Calculations on monoclinic C2H5O6P (P2_1/c, #14) with r2SCAN+rVV10 yield an average C Bader charge of 1.08 e, an average H Bader charge of 0.45 e, an average P Bader charge of 3.89 e and an average O Bader charge of -1.39 e.
With r²SCAN, we obtain for LaYPS (R3m) a D(EF) of 0.34 per eV per atom.
With r²SCAN, we obtain for tetragonal AgTeSe2 (I4mm, #107) an Ag 4d partial density of states at the Fermi level per eV per Ag atom of 0.10, a Te 5s partial density of states at the Fermi level per eV per Te atom of 0.013, a Te 5p partial density of states at the Fermi level per eV per Te atom of 0.39 and a Se 4p partial density of states at the Fermi level per eV per Se atom of 0.32.
Calculations on rhombohedral SrNi2(PO4)2 (R-3, #148) with r2SCAN+U yield a shear modulus of 54.6 GPa, a Young modulus of 134 GPa, a ν of 0.23, a volumetric mass density of 4.50 g/cm^3, a bulk modulus B of 69.6 GPa and a universal anisotropic index of 1.1.